Calculated properties

Crystal, Space group, Functional, Result
CsKSiTeSe2, No. 2, r2SCAN+rVV10, Vzz at the Cs nucleus 3.52 ×10²¹ V/m²; quadrupole asymmetry parameter for cesium 0.91; Cs quadrupolar coupling constant CQ (absolute value) 0.292 MHz; highest Cs NQR frequency 0.057 MHz; Vzz at the K nucleus -1.11 ×10²¹ V/m²; quadrupole asymmetry parameter for potassium 0.13
AgAl2O2(AsO4), No. 15, r²SCAN, Vzz at the Ag nucleus 7.10 ×10²¹ V/m²; quadrupole asymmetry parameter for silver 0.97; Vzz at the Al nucleus -1.91 ×10²¹ V/m²; quadrupole asymmetry parameter for aluminum 0.46; Al quadrupolar coupling constant CQ (absolute value) 6.76 MHz; highest Al NQR frequency 1.95 MHz